DFT results

compound, symmetry, functional, remark, formation energy referenced to the P4̄m2 phases of ZrNb₅Ir₂ and ZrV₅Ir₂ [meV per atom]
ZrNb₄VIr₂, "P4̄m2, No. 115", MS1, doubtful: it includes the strain energy of another functional's geometry, 13.91
ZrNb₂V₃Ir₂, "C2, No. 5", AM05, doubtful: it includes the strain energy of another functional's geometry, 14.64
ZrNbV4Ir2, Pm, MS1, doubtful: it includes the strain energy of another functional's geometry, 15.79